First-principles data

r²SCAN gives the (001) surface of Li2Mg6Al intermetallic (Fmmm, No. 69) a surface formation energy of 0.72 J/m2.

r²SCAN gives the (001) surface of MgAg2SiS4 (I-42m, No. 121) a surface formation energy of 0.40 J/m2.

r²SCAN gives the (110) surface of HfIr (P21/m) a surface formation energy of 2.08 J/m2.

r2SCAN+rVV10 gives the (213) surface of zirconium molybdenum oxide (ZrMoO4) (I41/amd, No. 141) a surface formation energy of 1.50 J/m2.

r²SCAN gives the (101) surface of ZrMn4Al8 intermetallic (I4/mmm, No. 139) a surface formation energy of 1.72 J/m2.

r²SCAN gives the (102) surface of ordered CsSe0.5S0.5 (P21/c, No. 14) a surface formation energy of 0.16 J/m2.

r2SCAN+rVV10 gives the (110) surface of BeAg2SiSe4 (I-4, No. 82) a surface formation energy of 0.68 J/m2.

PBEsol predicts that the (110) surface of LiPdAl2 (Fm-3m) has a surface formation energy of 1.24 J/m2.